DFT results

Within HSEsol, Si$_3$GeC$_2$ (Cc) (remark: doubtful: the step to a band edge, which was taken from another method's bands, may not hold here) is found to have a calculated bandgap energy of 0.72 eV.